{"formula": "ZnSb₄O₉", "sg": "P2/c, monoclinic", "xc": "r²SCAN, Reuss's bound at 300 K", "r2SCAN Reuss-averaged bulk modulus at room temperature [GPa]": 84.9}
{"formula": "3R-Y₂Ni₇", "xc": "r²SCAN, Reuss's bound at 300 K", "r2SCAN Reuss-averaged bulk modulus at room temperature [GPa]": 142.6}
{"formula": "TiNb₂C₃", "sg": "C2/m, monoclinic", "xc": "r²SCAN, Reuss's bound at 300 K", "r2SCAN Reuss-averaged bulk modulus at room temperature [GPa]": 285.3}
{"formula": "CaHfN₂", "sg": "R3̄m, rhombohedral", "xc": "r²SCAN, Reuss's bound at 300 K", "r2SCAN Reuss-averaged bulk modulus at room temperature [GPa]": 173.9}
{"formula": "ordered MgSiAs₁.₅P₀.₅", "sg": "C2, monoclinic", "xc": "r²SCAN, Reuss's bound at 300 K", "r2SCAN Reuss-averaged bulk modulus at room temperature [GPa]": 66.7}
{"formula": "Ag₂SiSe₃", "sg": "P2₁/c, monoclinic", "xc": "r²SCAN, Reuss's bound at 300 K", "r2SCAN Reuss-averaged bulk modulus at room temperature [GPa]": 32.9}
{"formula": "Sc₂ZnN", "sg": "Cmcm, orthorhombic", "xc": "r²SCAN, Reuss's bound at 300 K", "r2SCAN Reuss-averaged bulk modulus at room temperature [GPa]": 107.7}
{"formula": "BaSr₂MgSi₂O₈", "sg": "P3̄m1, trigonal", "xc": "r²SCAN, Reuss's bound at 300 K", "r2SCAN Reuss-averaged bulk modulus at room temperature [GPa]": 103.5}